Calculated properties

RPBE-D3//r2SCAN+rVV10 predicts that NO adsorption on fluorinated monoclinic HfO2(001), bridging F coverage 7.6 nm⁻² (adsorbed without dissociation, 0.95/nm²) (remark: not checked against measurements; one of several forms of this termination; the surface is metastable, as it has a lower form) has an electronic adsorption energy ΔE_ads, exothermic negative of -0.37 eV.

rev-vdW-DF2//r2SCAN+rVV10 gives atomic O adsorbed on amorphous SiO2 with 2.1 OSiMe3 and 2.1 OH per nm² (coverage of 0.69 × 10¹⁴ cm⁻²) (remark: not checked against measurements; distant slab atoms move, so it may depend on the cell's size; one small patch, and a learned potential made the glass; the surface is metastable, as it has a lower form; at best metastable, as a reacted form is lower in r2SCAN+rVV10; a bond of the surface opens) an electronic adsorption energy ΔE_ads, exothermic negative of -2.20 eV and an adsorption energy using one-half the total energy of free O2 as the zero of 0.88 eV.

RPBE-D3//r2SCAN+rVV10 predicts that adsorbed TaCl5 on the Si0.5Ge0.5(100)-2×1 surface with singly H-terminated dimers (one H per dimer atom) (adsorbed without dissociation, 0.82/nm²) (remark: not checked against measurements; one random arrangement of the alloy) has an electronic adsorption energy ΔE_ads, exothermic negative of -0.79 eV.

RPBE-D3//r2SCAN+rVV10 gives WCl5 adsorbed on Si(111), with one H on each top Si atom (coverage 0.87 per nm², intact) (remark: not checked against measurements) an electronic adsorption energy ΔE_ads, exothermic negative of -0.47 eV.

rev-vdW-DF2//r2SCAN+rVV10 predicts that FNO adsorbed on hydroxylated α-Al2O3(0001), with 15.3 bridging OH per nm² (coverage 0.73 per nm², intact) (remark: not checked against measurements) has an electronic adsorption energy ΔE_ads, exothermic negative of -0.63 eV.

RPBE//rev-vdW-DF2 gives SiCl3N(CH3)2 adsorbed on Si-terminated ZrSi2(021) (axes c < a < b) (remark: the same calculation in rev-vdW-DF2 missed its lab check) an adsorbate binding energy (negative = attractive) of 0.33 eV and an E_form relative to CH4, NH3, SiH4, HCl and H2 gases of 0.14 eV.

r2SCAN+rVV10 predicts that MoCl5 on (1×1)-H/Ru(0001), H at fcc sites (adsorbed without dissociation, 0.99/nm²) (remark: not checked against measurements) has an electronic adsorption energy ΔE_ads, exothermic negative of -0.84 eV.

optB88-vdW//rev-vdW-DF2 gives NH3 adsorbed on Mo(110) precovered with 2.3 (Cp) per nm² (1.75 nm² cell) (remark: the same calculation in rev-vdW-DF2 missed its lab check on clean surfaces) an adsorbate binding energy (negative = attractive) of -0.89 eV.

rev-vdW-DF2 predicts that C6H6 adsorbed on Rh(211) (remark: this method missed its lab check) has an adsorbate binding energy (negative = attractive) of -2.54 eV and a formation energy (reference species: CH4(g), H2(g)) of 3.82 eV.

RPBE-D3//r2SCAN+rVV10 predicts that SiMe2Cl2 adsorbed on hydroxylated monoclinic ZrO2(-111), with 4.5 bridging OH per nm² (adsorbed without dissociation, 0.75/nm²) (remark: not checked against measurements; partly dissociated, with a bond stretched by over 18%; at best metastable, as a reacted form is lower in r2SCAN+rVV10; a bond of the surface opens) has an electronic adsorption energy ΔE_ads, exothermic negative of -0.48 eV.

RPA+rSE@PBEsol//r2SCAN+rVV10 predicts that acetylacetone (enol) adsorbed on β-Si3N4(0001) with 6.0 NH2 and 6.0 NH per nm² (adsorbed without dissociation, 0.67/nm²) (remark: not checked against measurements; at best metastable, as a reacted form is lower in r2SCAN+rVV10) has an electronic adsorption energy ΔE_ads, exothermic negative of -0.49 eV.

rev-vdW-DF2 predicts that C2H6 on clean Ir(111) (adsorbed without dissociation, 0.98/nm²) (remark: the same calculation in r2SCAN+rVV10 missed its lab check) has an electronic adsorption energy ΔE_ads, exothermic negative of -0.26 eV.

RPA@PBEsol//r2SCAN+rVV10 predicts that NH3 on bare hex-La2O3(0001) (adsorbed without dissociation, 0.83/nm²) (remark: not checked against measurements) has an electronic adsorption energy ΔE_ads, exothermic negative of -0.63 eV.